{"compound": "ThSe2", "space_group": "Pnma", "method": "r2SCAN+rVV10", "shear modulus [GPa]": 33, "elastic modulus [GPa]": 87}
{"compound": "BaCaSn2Ge2", "space_group": "P-3m1", "method": "r2SCAN meta-GGA", "volumetric mass density [g/cc]": 5.31, "formation energy with respect to competing phases [meV/atom]": 69, "atomization energy per atom [eV per atom]": 3.63, "total density of states (TDOS) at E_F [per eV per atom]": 0.07}